First-principles data

When TiBaP2S8 (P-3) (ε_biax = +3% in the (0001) plane) is calculated with PBEsol, the lowest zone-centre optic mode frequency (negative when imaginary) is 47.84 cm^-1.
We ran PET-OMat-S (machine-learned potential) on the Mo-Ni-Ga compound Mo2NiGa (F-43m) and found that its lowest zone-centre optic mode frequency (negative when imaginary) is 134.6 cm^-1.
When Mg2Be4S3Se3 (P3m1) is calculated with r2SCAN, the lowest zone-centre optic mode frequency (negative when imaginary) is 38.13 cm^-1.
When RbK2H2F (I4/mmm) (+0.75% biaxial strain in the (001) plane) is calculated with PBEsol, the lowest zone-centre optic mode frequency (negative when imaginary) is 61.55 cm^-1, the average electronic part of the relative permittivity is 2.588, the static refractive index n(0) averaged over directions is 1.609 and the birefringence (ne − no) is 0.002.